1. Pd₂Si in P-62m, No. 189, Naᵢ migration: r2SCAN Bader charge of Na in the lowest-energy configuration 0.76 e, magnetic moment of the sodium atom in the minimum-energy configuration 0 Bohr magnetons, relaxation volume in the lowest-energy state 20.6 Å³, shortest Na-Pd distance in the lowest-energy state 2.56 angstrom, shortest Na-Si distance in the lowest-energy state 2.75 angstrom
2. TiC in Fm-3m, No. 225, single additional Na atom, C-site kick-out, with the displaced C kept in the cell: r2SCAN q_Bader(Na) 0.70 e, magnetic moment on the Na atom 0 Bohr magnetons, defect relaxation volume 18.1 Å³, d_min(Na-C) 2.29 angstrom, d_min(Na-Ti) 2.31 angstrom
3. Nb in Im-3m, No. 229, vacancy-assisted Na migration, substitutional on the Nb site, paired with V_Nb: r2SCAN QTAIM (Bader) net atomic charge of Na at the saddle point 0.70 e, Na magnetic moment at the saddle point 0 Bohr magnetons, relaxation volume at the saddle point -3.7 Å³, shortest Na-Nb interatomic distance at the saddle point 2.91 angstrom
4. alpha-SnO, complex of Na on the Sn site and Y on the Sn site (Na_Sn–Y_Sn), charge 0, atom: Na with 4 O at 2.30 to 2.35 Å, part of the defect: r2SCAN net Bader charge on Na in the ground state 0.87 e
5. Na on Ni's site in amorphous Ni60Nb40, mean over sites: r2SCAN (remark: a learned potential made the glass) net atomic charge of Na from Bader analysis 0.70 e, volume of the Bader basin of Na 6.8 Å³, magnetic moment on Na 0 Bohr magnetons, distance between Na and the closest atom 2.49 angstrom
6. InN in P6₃mc, No. 186, interstitial Na atom at the (10-10) inversion domain boundary (IDB* structure), defect charge of +1: r2SCAN Bader charge on Na at the most stable fault site 0.81 e, d_NN(Na), lowest-energy fault site 2.337 angstrom, Bader charge on Na in the bulk-like region far from the fault 0.80 e, shortest interatomic distance to Na at a site far from the fault 2.278 angstrom